With G0W0@r2SCAN, we obtain for trigonal Ca2Mg(CO3)3 [P-3c1] a theoretical band gap by G0W0 of 8.82 eV.

With r2SCANh, we obtain for rhombohedral Bi6TeO12 [R-3] a theoretical least direct gap of 3.93 eV, a theoretical band gap with spin-orbit coupling of 3.49 eV and a density of 8.79 g/cm³.

With r2SCAN+rVV10, we obtain for orthorhombic Ag3AsS4 [Pmn2_1] an energy of formation of -0.14 eV/atom.

Calculations on tetragonal Yb5Si3(001) [I4/mcm] with r²SCAN yield a work function of 3.87 eV.

With r²SCAN, we obtain for Zr32N33 [P-43m] (no spin) a theoretical band gap of 0.00 eV.

Calculations on CoSbTe [P2/m] with r2SCAN+rVV10 yield a shear modulus of 68 GPa and a Young's modulus of 166 GPa.

With r²SCAN, we obtain for rhombohedral Y2Zr2N3 [R-3m] a density of 6.21 g/cm³, an energy above competing phases of 107 meV/atom, a cohesive energy of 6.46 eV/atom and a states at Fermi level of 0.55 per eV per atom.

Calculations on trigonal InGa3Se4 [P3m1] with HSE yield a theoretical band gap of 1.56 eV.